DFT results

Crystal  Case  Theory  Remark  Result
Pt3Sn on diamond(001)  -  r²SCAN with HSE06 band edges  this method failed its lab check  n-type Schottky barrier 4.41 eV; p-type Schottky barrier 0.88 eV
Fm-3m TiN(100) on P4/mbm Nb3B2(100)  -  r²SCAN+rVV10  -  work of separation W_sep 2.26 J/m2; shortest nearest-neighbour distance across the interface 2.23 Å; contact potential -1.08 eV
interface between Ti3Pb and SiO2  -  r²SCAN with HSE06 band edges  a learned potential made the glass; doubtful  p-type Schottky barrier 5.175 eV
film of Hf0.5Zr0.5O1.22N0.52 on GaN  -  r²SCAN with hybrid band edges  a learned potential made the glass  valence band offset (barrier for holes) 0.354 eV
P-4m2 InGaP2(001) [zincblende (100)] on F-43m GaP(100), fit 2  -  r²SCAN+rVV10  not checked against measurements  hole barrier from InGaP2 into GaP 0.13 eV; electron barrier from GaP into InGaP2 -0.26 eV
TaN(10-10) (P-6m2)/KTbS2(10-14) (R-3m) interface  -  r²SCAN+rVV10 with HSE06 band edges  this method failed a lab check: a barrier's change between two metals on one substrate; 4f levels left out  n-type Schottky barrier 1.38 eV; p-type Schottky barrier 1.76 eV
interface between crystalline Zn3Ni and HfO2, with 2 interfacial O atoms per nm²  -  DFT (r2SCAN)  a learned potential made the glass; this method failed its lab check  effective workfunction Φ_eff 4.401 eV
VB2 on CdS(0001)  -  DFT (r2SCAN)  -  areal energy density of the interface 0.53 J/m2
P6/mmm YCo5(0001) on P41212 SiO2(101)  -  r²SCAN+rVV10  -  shortest nearest-neighbour distance across the interface 2.01 Å; interface dipole -1.97 eV
Ga0.6875In0.3125As–In0.625Al0.375As0.5P0.5 heterointerface on a (001) InP substrate  -  HSE06 with spin–orbit coupling  -  electron barrier from Ga0.6875In0.3125As into In0.625Al0.375As0.5P0.5 0.541 eV; hole barrier from Ga0.6875In0.3125As into In0.625Al0.375As0.5P0.5 0.451 eV; computed band gap of Ga0.6875In0.3125As 0.589 eV; computed band gap of In0.625Al0.375As0.5P0.5 1.581 eV
Ir(111) (Fm-3m)/RuAl(111) (Pm-3m) interface  -  r²SCAN+rVV10  -  work of separation W_sep 4.91 J/m2; shortest nearest-neighbour distance across the interface 2.37 Å; contact potential 0.93 eV
Fe(110) on Mo-ended Mo3Si(001) (A15 structure)  -  r²SCAN+rVV10  -  work of separation W_sep 3.82 J/m2; work of adhesion (capped at twice the metal surface energy) 3.82 J/m2; θc 70 °; equilibrium interface separation deq -0.11 Å
film of HfN0.52O1.22 on SiGe  -  DFT (r2SCAN)  a learned potential made the glass; this method failed its lab check  mass density of the insulator 9.632 g/cm3; electronic dielectric constant of the gate insulator 5.165
AgGaS2(110) (I-42d)/AgAlS2(110) (I-42d) junction, coincidence cell 3  -  hybrid DFT (HSE06)  this method missed its lab check  hole barrier from AgGaS2 into AgAlS2 0.28 eV; electron barrier from AgAlS2 into AgGaS2 -0.63 eV
AuZn(111) (Pm-3m)/DyCl3(010) (Cmcm) interface  -  r²SCAN+rVV10 with HSE06 band edges  this method failed a lab check: a barrier's change between two metals on one substrate; 4f levels left out  n-type Schottky barrier 0.53 eV; p-type Schottky barrier 4.26 eV
Co(0001) coating on Ga2O3(010) (β-gallia structure)  -  r²SCAN+rVV10  this method failed a lab check: a work of adhesion's change between two substrates  work of separation W_sep 2.16 J/m2; work of adhesion (capped at twice the metal surface energy) 2.16 J/m2; θc 99 °
film of Zr0.8Ga0.2O1.9 on 4H-SiC  -  r²SCAN with hybrid band edges  a learned potential made the glass; this method failed a lab check: barrier for electrons  conduction band offset (barrier for electrons) 0.308 eV
Ba2OTe(001) (P4/nmm)/ScAlN2(010) (Pmc21) [wurtzite (10-10)] interface  -  r²SCAN+rVV10  -  work of separation W_sep 1.29 J/m2; shortest nearest-neighbour distance across the interface 2.77 Å; interface dipole -0.19 eV
Ge–Ga0.5625Al0.4375As heterointerface on a (110) GaAs substrate  -  HSE06 with spin–orbit coupling  -  hole barrier from Ge into Ga0.5625Al0.4375As 0.876 eV; computed band gap of Ge 0.711 eV; computed band gap of Ga0.5625Al0.4375As 1.921 eV
Fm-3m PbS(110) on Pbcn CaB2O4(001)  -  r²SCAN+rVV10 with HSE06 band edges  -  hole barrier from PbS into CaB2O4 3.48 eV
Sb-doped type-A NiSi2/Si(111) interface (Sb on Si site)  1.95 × 10¹⁴ atoms per square centimeter  hybrid DFT (HSE06)  a nearly equal site gives another shift; a lone dopant may differ; an idealized interface; the same calculation in r2SCAN failed its lab check  energy of the substitutional solute deep inside the Si region, relative to the primary interface site 0.71 eV; energy for Si-site substitution in the third atomic layer of Si with respect to the main interfacial site 0.43 eV; energy with respect to the main interfacial site when replacing Si in the first atomic layer of silicon 0.15 eV; energy on the Si site in the first atomic layer of NiSi2 relative to the main interface site 0.00 eV; energy at the Si site in bulk NiSi2 relative to the main interface site 1.31 eV
Cu6Sn5(001) (C2/c)/SiS2(110) (Ibam) interface  -  r²SCAN+rVV10 with HSE06 band edges  this method failed a lab check: a barrier's change between two metals on one substrate  n-type Schottky barrier 0.85 eV; p-type Schottky barrier 3.03 eV
PtSTe on PbI2  -  r²SCAN+rVV10  -  E_bind 10.72 meV/Å^2; interface spacing 3.838 Å; interface dipole 0.032 eV
sulfur substituting for nitrogen at the Pt(311)/GaN(10-10) interface  2.02 × 10¹⁴ atoms per square centimeter  hybrid DFT (HSE06)  a lone dopant may differ; an idealized interface; the same calculation in r2SCAN failed its lab check on Si and Ge  electron Schottky barrier height shift, doped minus undoped -0.59 eV